When a free-standing (100) film of 6 cation layers cut from polar orthorhombic (Pca21) ZrO2 (polar axis c, with 2 HCl taken up on each face per 26 Å² cell) is calculated with HSE06 on r2SCAN+rVV10 geometries (remark: not checked against measurements; the bare film is only metastable), the energy of adsorption on the initially bare film, per HCl (negative when energetically favoured) is -1.114 eV.

We ran LDA on r2SCAN+rVV10 geometries on a slab model of the orthorhombic Pca21 Hf0.5Zr0.5O2 (101) surface (free-standing, 4 cation layers) (spontaneous polarization along c, Hf/Zr/Hf/Zr plane sequence, 3 H2O/37 Å² adsorbed on each face, 1 H⁺/37 Å² shifted from the + face to the − face) (remark: not checked against measurements; the bare film is only metastable) and found that its H2O adsorption energy per cell relative to the bare film (negative = favorable) is -10.863 eV.